Simulation summary

- Si(110) surface with each topmost Si atom capped by one hydrogen atom, reaction Si-H* + Hf(NEtMe)4 → Si-Hf(NEtMe)3* + HNEtMe (Hf(NEtMe)4 = tetrakis(ethylmethylamido)hafnium), 1.25 nm² cell: HSE06-D3(BJ)//r2SCAN+rVV10 (remark: r2SCAN+rVV10 missed its lab check on barriers; a higher saddle may lie on the way) apparent activation energy relative to the separated reactants -0.19 eV
- amorphous HfO2 with 6.7 OH per nm², reaction [C6H6N]* + GaCl3 → Cl* + [C6H6N]GaCl2 at a full inhibitor layer of aniline (bound by aniline + OH* → C6H6N* + H2O; 4.2 per nm²), 1.19 nm² cell: HSE06-D3(BJ)//r2SCAN+rVV10 (remark: not checked against measurements; from a constrained structure, not a true saddle; one patch of a glass that a learned potential made; the top may be a constrained point on the way into the layer) apparent activation energy relative to the separated reactants -0.15 eV
- clean Mo(110), MoCl5 adsorbed on a full inhibitor layer of benzenethiol (bound by PhSH → C6H5S* + ½ H2; 2.0 per nm²), less one molecule per cell,, 1.54 nm² cell: transition-state theory on optB88-vdW//r2SCAN+rVV10 (remark: not checked against measurements; its electronic state is in doubt; with estimated vibrations) Arrhenius activation energy for molecular desorption (400 °C) 6.27 eV, log10 of the molecular desorption rate constant in s⁻¹ at 250 °C -42.4, log10 of the molecular desorption rate constant in s⁻¹ at 400 °C -28.9, log10 of the molecular desorption rate constant in s⁻¹ at 550 °C -20.4
- methylated amorphous SiO2 with 2.8 Si-CH3/nm² and 1.4 OH/nm² (model of SiOCH), reaction O-H* + Mn(EtCp)2 → O-Mn(EtCp)* + EtCpH (Mn(EtCp)2 = bis(ethylcyclopentadienyl)manganese), 1.45 nm² cell: HSE06-D3(BJ)//r2SCAN+rVV10 (remark: r2SCAN+rVV10 missed its lab check on barriers; one patch of a glass that a learned potential made; the gas's spin state is unsure; the slab may have a lower form) apparent activation energy relative to the separated reactants -0.82 eV
- clean Co(0001), reaction [C2H5O]* + HfCl4 → Cl* + [C2H5O]HfCl3 at a full inhibitor layer of ethanol (bound by EtOH → C2H5O* + ½ H2; 5.4 per nm²), less one molecule per cell,, 1.47 nm² cell, gas at 10 Pa: transition-state theory on optB88-vdW//r2SCAN+rVV10 (remark: not checked against measurements; from a constrained structure, not a true saddle; other bonds change too; the reference layer relaxed to a lower form; the top may be a constrained point on the way into the layer; with estimated vibrations) log₁₀ of the net reaction rate per surface site (s⁻¹) at 150 °C, side reactions ignored -0.2, log₁₀ of the net reaction rate per surface site (s⁻¹) at 250 °C, side reactions ignored -0.2, log₁₀ of the net reaction rate per surface site (s⁻¹) at 350 °C, side reactions ignored -0.2
- non-crystalline InGaZnO4 with 6.9 surface OH groups per square nanometer, reaction Ru(dmbd)(CO)3 → RuC9H10O3* (in which its C bonds to the surface's O; Ru(dmbd)(CO)3 = tricarbonyl(2,3-dimethylbutadiene)ruthenium), 1.16 nm² cell: HSE06-D3(BJ)//r2SCAN+rVV10 (remark: r2SCAN+rVV10 missed its lab check on barriers; one patch of a glass that a learned potential made; the slab has a lower form) activation energy from the adsorbed state 0.99 eV, apparent activation energy relative to the separated reactants 0.03 eV
- amorphous TiO2 at 4.1 OH·nm⁻² bearing the O-Mo(PhEt)(PhEt·H)* species left when Mo(PhEt)2 reacts with O-H* and the H goes onto one ethylbenzene ring, H2 adsorbed, 1.46 nm² cell, gas at 10 Pa: transition-state theory on rev-vdW-DF2//r2SCAN+rVV10 (remark: not checked against measurements; one patch of a glass that a learned potential made; the precursor's own reaction is doubtful) log10 of the equilibrium fractional coverage by the intact molecule at 250 °C, ignoring reactions -7.0
- clean W(110), reaction Mo(cht)(CO)3 → Mo(cht)(CO)2* + CO* (Mo(cht)(CO)3 = tricarbonyl(cycloheptatriene)molybdenum) at a full inhibitor layer of butanal (bound by butanal → C4H7O* + ½ H2; 4.0 per nm²), less one molecule per cell,, 1.48 nm² cell, gas at 10 Pa: transition-state theory on r2SCAN+rVV10 (remark: not checked against measurements; a higher saddle may lie on the way; from a constrained structure, not a true saddle; the inhibitors move aside, over an unknown barrier; with estimated vibrations) Arrhenius activation energy of the reaction from the adsorbed state at 250 °C 0.68 eV, log10 A (s⁻¹), reaction from the adsorbed state, 250 °C 13.4, log10 of the first-order rate constant for reaction of the adsorbed species, in s⁻¹, at 250 °C 6.9, log10 of the gross forward rate per site in s⁻¹ at 250 °C, not corrected for the reverse reaction 4.1
- wurtzite CoO(0001) with 5.7 bridging OH per nm² (a model of native cobalt oxide), reaction MoCl5 → MoCl4* + Cl* at a full inhibitor layer of butylphosphonic acid (bound by BuPO3H2 → PC4H10O3* + H*; 2.8 per nm²), less one molecule per cell,, 1.40 nm² cell, gas at 10 Pa: transition-state theory on rev-vdW-DF2//r2SCAN+rVV10 (remark: not checked against measurements; from a constrained structure, not a true saddle; its electronic state is in doubt; this method nearly closes the oxide's gap; with estimated vibrations) Arrhenius activation energy of the reaction from the adsorbed state at 400 °C 0.13 eV, log10 of the first-order rate constant for reaction of the adsorbed species, in s⁻¹, at 400 °C 12.2, log10 of the gross forward rate per site in s⁻¹ at 400 °C, not corrected for the reverse reaction 4.1
- amorphous Si3N4 with surface densities of 4.3 NH2 and 4.3 NH per nm², bis(1-dimethylamino-2-propoxo)copper adsorbed, 2.33 nm² cell: r2SCAN+rVV10 (remark: one patch of a glass that a learned potential made; the slab has a lower form) shortest distance from the molecule's O to the surface's H 1.89 Å, net Bader charge of the adsorbed molecule 0.00 e
- clean TiN(100) surface, reaction C5H9O2* → C4H9* + CO2 at a full inhibitor layer of pivalic acid (bound by tBuCOOH → C5H9O2* + ½ H2; 3.9 per nm²), 1.78 nm² cell: optB88-vdW//r2SCAN+rVV10 (remark: r2SCAN+rVV10 missed its lab check on layers' densities and losses; from a constrained structure, not a true saddle; its electronic state is in doubt; the path was followed in a higher electronic state; the saddle may be that of another motion) energy barrier 3.20 eV
- clean Cu(111), reaction Ru(EtCp)2 → Ru(EtCp)* + EtCp* (Ru(EtCp)2 = bis(ethylcyclopentadienyl)ruthenium) at a full inhibitor layer of octylphosphonic acid (bound by OctPO3H2 → PC8H18O3* + ½ H2; 5.4 per nm²), less one molecule per cell,, 1.48 nm² cell: optB88-vdW//r2SCAN+rVV10 (remark: not checked against measurements; a surface atom is drawn up, over an unknown barrier; an inhibitor lifts off the surface, over an unknown barrier; from a constrained structure, not a true saddle; includes a rearrangement of the surface; the inhibitors move aside, over an unknown barrier; the reference layer relaxed to a lower form) apparent activation energy relative to the separated reactants 3.74 eV, activation energy from the adsorbed state 4.39 eV
- θ-TaN(0001), with a full layer of NH in the places of the next N, MoF6 adsorbed, 0.89 nm² cell: rev-vdW-DF2//r2SCAN+rVV10 (remark: not checked against measurements; includes a rearrangement of the surface; its electronic state is in doubt) molecular adsorption energy (negative if bound) -0.98 eV
- bare Mo(110) versus hydroxylated rutile SnO2(110), with 4.7 terminal OH and 4.7 bridging OH per nm², initial uptake of Mo(CO)6 with no inhibitor, precursor at 10 Pa: transition-state theory on r2SCAN+rVV10 (no better than guessing on published processes) (remark: this method missed its lab check on sticking probabilities; first steps on ideal surfaces, not a film's selectivity; this approach missed its lab check on selectivity; uptake on Mo(110) may be too high) log10 of the uptake rate ratio of Mo(110) to SnO2 at 150 °C 14.1, log10 of the uptake rate ratio of Mo(110) to SnO2 at 250 °C 12.1, log10 of the uptake rate ratio of Mo(110) to SnO2 at 350 °C 10.7
- bare Pt(111), reaction Ru(cymene)(chd) → Ru(chd)* + cymene* (Ru(cymene)(chd) = (1,3-cyclohexadiene)(p-cymene)ruthenium), 1.07 nm² cell: optB88-vdW//r2SCAN+rVV10 (remark: r2SCAN+rVV10 missed its lab check on barriers; crowded by its periodic images; from a constrained structure, not a true saddle; its electronic state is in doubt; the adsorbed molecule has a nearly broken bond) activation energy from the adsorbed state 0.38 eV
- non-crystalline Ta2O5 with 4.7 surface OH groups per square nanometer, reaction Ru(PhEt)(Et-chd) → RuC8H12* + C8H10* (and then C8H10 leaves to the gas; Ru(PhEt)(Et-chd) = (1-ethyl-1,4-cyclohexadiene)(ethylbenzene)ruthenium), 1.27 nm² cell: r2SCAN+rVV10 (remark: crowded by its periodic images; one patch of a glass that a learned potential made; the saddle may be that of another motion; the slab has a lower form) dTS(Ru–C) of the bond cleaved in the reaction 3.17 Å, lower bound on the magnitude of the imaginary vibrational frequency at the transition state 53 1/cm, zero-point energy correction to the transition-state energy relative to the separated reactants 0.00 eV
- clean NiSi(010) facet (space group No. 62 in the Pnma setting, shortest lattice vector b), bis(ethylcyclopentadienyl)ruthenium adsorbed on a full inhibitor layer of aniline (bound by aniline → C6H6N* + H*; 2.7 per nm²), less one molecule per cell,, 1.13 nm² cell: r2SCAN+rVV10 (remark: crowded by its periodic images; the slab has a lower form) shortest distance from the molecule's H to the surface's Ni 2.49 Å, elevation of the precursor's Ru above the highest non-hydrogen atom of the undisturbed layer -0.1 Å, net Bader charge of the adsorbed molecule -0.08 e
- clean Ru(0001), reaction Hf(MeCp)2Me2 → Hf(MeCp)2Me* + Me* (Hf(MeCp)2Me2 = dimethylbis(methylcyclopentadienyl)hafnium), 1.57 nm² cell: RPBE//r2SCAN+rVV10 (remark: r2SCAN+rVV10 missed its lab check on barriers; a higher saddle may lie on the way; a lower path may exist) apparent activation energy relative to the separated reactants 1.26 eV
- rutile SnO2(110) terminated by 4.7 terminal and 4.7 bridging OH groups per nm², reaction O-H* + MoOCl4 → O-MoCl4(OH)*, 1.29 nm² cell: r2SCAN+rVV10 (remark: this method missed its lab check on barriers; other bonds change too; sensitive to the slab's thickness; the saddle may be that of another motion) apparent activation energy relative to the separated reactants -0.38 eV
- amorphous WO3 with 4.1 OH per nm² (a model of tungsten's native oxide), reaction Mo(NMe2)4 → Mo(NMe2)3* + NMe2* (Mo(NMe2)4 = tetrakis(dimethylamido)molybdenum), 1.46 nm² cell: optB88-vdW//r2SCAN+rVV10 (remark: r2SCAN+rVV10 missed its lab check on barriers; from a constrained structure, not a true saddle; its electronic state is in doubt; one patch of a glass that a learned potential made) activation energy from the adsorbed state 0.51 eV, apparent activation energy relative to the separated reactants -1.71 eV
- Cu2O(100) with 5.6 bridging OH per nm² (a model of copper's native oxide), carrying the product of O-H* + Ru(dmpd)2 → O-Ru(dmpd)* + Hdmpd, reaction Ru(dmpd)* + H2 → RuH* + Hdmpd, 1.43 nm² cell: HSE06-D3(BJ)//r2SCAN+rVV10 (remark: not checked against measurements; a bond of the adsorbed molecule is much longer than in the gas; a spin crossing wasn't calculated; the precursor's own reaction is doubtful; the reference surface relaxed to a lower form) activation energy from the adsorbed state 0.22 eV
- hydroxylated wurtzite ZnO(0001), with 5.6 bridging OH per nm², reaction O-[C3H9Si]* + HfCl4 → O-HfCl3* + [C3H9Si]Cl at a full inhibitor layer of (dimethylamino)trimethylsilane (bound by SiMe3(NMe2) + H* → SiC3H9* + C2H7N; 2.8 per nm²), less one molecule per cell,, 1.44 nm² cell: r2SCAN+rVV10 (remark: not checked against measurements; other bonds change too; the polar slab has an unscreened field) reaction energy from the separated reactants to the adsorbed products -1.69 eV, reaction energy including product desorption, relative to the separated reactants -1.55 eV
- disordered RuO2 layer on Ru(0001), with 3.8 OH per nm² (a model of ruthenium's native oxide), reaction Ru(chd)(CO)3 → RuC9H8O3* (in which its C bonds to the surface's O; Ru(chd)(CO)3 = tricarbonyl(1,3-cyclohexadiene)ruthenium), 1.57 nm² cell: rev-vdW-DF2//r2SCAN+rVV10 (remark: r2SCAN+rVV10 missed its lab check on barriers; a lower, reacted state exists; its electronic state is in doubt; one patch of a glass that a learned potential made) activation energy from the adsorbed state 0.31 eV
- Ge(100)-(2×1):H with one H per dimer atom, reaction Ge-H* + SiHCl3 → Ge-Cl* + SiH2Cl2, 1.28 nm² cell, gas at 10 Pa: transition-state theory on rev-vdW-DF2//r2SCAN+rVV10 (remark: this method missed its lab check on sticking probabilities) log₁₀ of the net reaction rate per surface site (s⁻¹) at 150 °C, side reactions ignored -11.6, log₁₀ of the net reaction rate per surface site (s⁻¹) at 250 °C, side reactions ignored -9.3, log₁₀ of the net reaction rate per surface site (s⁻¹) at 350 °C, side reactions ignored -7.7, log₁₀ of the net reaction rate per surface site (s⁻¹) at 450 °C, side reactions ignored -6.6
- amorphous Si2N2O with 1.7 NH2, 3.4 OH and 3.4 NH per nm², reaction O-[C3H9Si]* + Ru(EtCp)2 → O-Ru(EtCp)* + [C3H9Si]EtCp (Ru(EtCp)2 = bis(ethylcyclopentadienyl)ruthenium) at a full inhibitor layer of (dimethylamino)trimethylsilane (bound by SiMe3(NMe2) + H* → SiC3H9* + C2H7N; 2.5 per nm²), 1.18 nm² cell, gas at 10 Pa: transition-state theory on r2SCAN+rVV10 (remark: not checked against measurements; from a constrained structure, not a true saddle; its edge-sharing tetrahedra may be unusually reactive; one patch of a glass that a learned potential made; the slab has a lower form; with estimated vibrations) log10 A (s⁻¹), reaction from the adsorbed state, 250 °C 12.8, log10 of the first-order rate constant for reaction of the adsorbed species, in s⁻¹, at 250 °C -38.8
- Si0.5Ge0.5(100)-(2×1), with one Cl on each dimer atom, reaction SiCl4 → SiCl3* + Cl* (opening one of the surface's Si-Ge bonds), 1.22 nm² cell: optB88-vdW//r2SCAN+rVV10 (remark: r2SCAN+rVV10 missed its lab check on barriers; one random arrangement of the alloy) activation energy from the adsorbed state 2.80 eV, apparent activation energy relative to the separated reactants 2.41 eV
- AlN(0001), with NH2 on three in four of the top Al atoms and NH3 on the rest, carrying the product of Mo(MeCp)(CO)2(NO) → Mo(MeCp)(CO)(NO)* + CO, reaction Mo(MeCp)(CO)(NO)* + H2 → MoH(CO)(NO)* + MeCpH, 1.00 nm² cell: r2SCAN+rVV10 (remark: the polar slab has an unscreened field; the reference surface relaxed to a lower form) Mo-H distance of the bond formed in the reaction, in the product geometry 1.71 Å